Simulation summary

single Se vacancy in a freestanding 1T-SnSe$_{2}$ monolayer was studied in r2SCAN+rVV10 + SOC (remark: depends on the cell's size; such values missed their lab check), where its (0/2-) CTL above the VBM equals 1.62 eV, its (0/2-) CTL below the CBM equals -0.54 eV and its position of the 0/-2 defect transition level relative to E$_{vac}$ equals -4.68 eV.
An interstitial P atom in alpha-MoTe$_{2}$ was studied in DD-RSH-CAM (remark: a lower state may be missing; not converged with the cell's size; this method missed its lab check), where its (+/0) CTL above the VBM equals 0.92 eV and its donor ionization energy (+/0) equals 0.22 eV.
O_i in a-Ga-Zn-O (Ga:Zn = 5:1) (at the position where it settles into a peroxide moiety at charge 0, one O bridging Ga atoms at 1.94 and 2.03 Å, the other bridging Ga atoms at 1.91 and 2.08 Å) was studied in HSE06 (relaxed in HSE06) (remark: a learned potential made the glass; not checked against measurements, and a related check on crystals missed; one site in one model), where its (0/2-) CTL above the VBM equals 1.52 eV.
Within r2SCAN, a vacancy of In in bixbyite In2O3 (Ia-3) (on the In site with 6 O neighbours at a mean 2.18 Å, net spin 1 μB at charge -2 and 0 μB at charge -3, in a metastable form at charge -2) (remark: one charge is never the lowest (negative U); this method missed its lab check) is found to have a (2-/3-) CTL above the VBM of 1.12 eV and a (2-/3-) CTL below the CBM of 0.55 eV.
Ge on In's site in wurtzite InN (P63mc) was studied in r2SCAN with HSE06 band edges + a hydrogenic model with r2SCAN's band mass (remark: an unsure finite-size correction; this method missed its lab check), where its (+/0) CTL above the VBM equals 0.67 eV and its donor ionization energy (+/0) equals 0.01 eV.
C substituting for Ga in CuAu-ordered Ga$_{0.5}$Al$_{0.5}$As (P$\bar{4}$m2) (ordered alloy) was studied in r2SCAN with HSE06 band edges (remark: this method missed its lab check), where its (+/0) CTL above the VBM equals 1.13 eV, its donor ionization energy (+/0) equals 0.72 eV, its acceptor ionization energy (0/-) equals 1.52 eV and its (0/-) CTL below the CBM equals 0.32 eV.
Y substituting for Si in 4H-SiC (P6$_{3}$mc) (2a site, CN = 4 (C), d$_{avg}$ = 1.88 Å) was studied in G₀W₀@r2SCAN + r2SCAN relaxation energies (remark: less sure for a partly filled d or f shell; the host's gap may be too narrow; not converged with the cell's size; not checked against measurements), where its acceptor ionization energy (0/-) equals 0.95 eV.
Within HSE06, interstitial Cl in HfSiO4 (I41/amd) (remark: a lower state may be missing; the host's gap may be too narrow; this method missed its lab check) is found to have a (+/-) CTL above the VBM of 2.65 eV and a (+/-) CTL below the CBM of 4.57 eV.
N substituting for O in indium gallium zinc oxide InGaZnO$_{4}$ (P2/m) (cation-ordered structure, O site coordinated by 3 In + 1 Zn, average distance 2.12 Å, total magnetic moment 1 μB for q = +4 and 2 μB for q = +3, metastable configuration for q = +3) was studied in r2SCAN (remark: it has rearranged away from the named sites; one charge is never the lowest (negative U); an unsure charge correction; this method missed its lab check), where its (4+/3+) CTL above the VBM equals 1.42 eV and its (4+/3+) CTL below the CBM equals 0.38 eV.
Bi on Ge's site in zinc-blende GeSi (F-43m) was studied in HSE06 + a hydrogenic model with r2SCAN's band mass (remark: spin-orbit coupling matters here, and is left out; this method missed its lab check), where its (+/0) CTL above the VBM equals 1.07 eV and its donor ionization energy (+/0) equals 0.02 eV.
substitutional defect (OH)_N in an unsupported h-BN monolayer was studied in rev-vdW-DF2 (remark: such values missed their lab check), where its (2+/0) CTL above the VBM equals -0.86 eV and its position of the +2/0 defect transition level relative to E$_{vac}$ equals -6.83 eV.
As substituting for B in zinc blende BP was studied in G₀W₀@r2SCAN + r2SCAN relaxation energies (remark: not converged with the cell's size; not checked against measurements), where its (2+/+) CTL above the VBM equals 1.07 eV.
Within HSE06, As substituting for O in tetragonal perovskite BaTiO$_{3}$ (1b site, CN = 2 (Ti), d$_{avg}$ = 2.05 Å) (remark: the perfect host is probably unstable at 0 K; the host's gap is unsure; not checked against measurements) is found to have a (3+/+) CTL above the VBM of 2.45 eV, a (3+/+) CTL below the CBM of 0.91 eV, a (+/-) CTL above the VBM of 2.47 eV and a (+/-) CTL below the CBM of 0.90 eV.
Within HSE06, Ta substituting for Si in ordered Ge$_{0.25}$Si$_{0.75}$ (P$\bar{4}$m2) (chemically ordered alloy, 2g lattice site, coordination shell of 2 Si and 2 Ge with mean radius 2.38 Å) (remark: spin-orbit coupling matters here, and is left out; less sure for a partly filled d or f shell; this method missed its lab check) is found to have a (+/0) CTL above the VBM of 0.36 eV, a donor ionization energy (+/0) of 0.56 eV, an acceptor ionization energy (0/-) of 0.71 eV and a (0/-) CTL below the CBM of 0.22 eV.
amorphous indium zinc oxide (1:1 In:Zn) with one O replaced by N (O site, d(In–O) = 2.08, 2.12, 2.15 Å in the defect-free cell) was studied in HSE06 (remark: a learned potential made the glass; not checked against measurements, and a related check on crystals missed; one site in one model; may include the glass's own relaxation; includes a lasting rearrangement of the glass), where its (+/-) CTL above the VBM equals 1.07 eV.
Sn on In's site beside a vacancy of Se in free-standing monolayer InSe was studied in HSE06 (remark: such values missed their lab check), where its (+/0) CTL above the VBM equals 1.19 eV, its donor ionization energy (+/0) equals 1.08 eV, its position of the +1/0 defect transition level relative to E$_{vac}$ equals -5.25 eV, its acceptor ionization energy (0/-) equals 1.67 eV, its (0/-) CTL below the CBM equals 0.59 eV and its position of the 0/-1 defect transition level relative to E$_{vac}$ equals -4.76 eV.